bare Ir(111) surface, ordered monolayer of the alcohol C18H38O (R-OH → RO* + ½ H2, R = octadecyl), 2-molecule cell, 4.49 molecules/nm² by optB88-vdW on rev-vdW-DF2 geometries (remark: not checked against measurements; noisy by about 0.05 eV) → WF of the uncoated surface 5.77 eV
bare Al(111) surface, ordered monolayer of the alcohol C8H18O (R-OH → RO* + ½ H2, R = octyl), 2-molecule cell, 4.15 molecules/nm² by optB88-vdW on rev-vdW-DF2 geometries (remark: not checked against measurements; noisy by about 0.05 eV) → WF of the uncoated surface 4.22 eV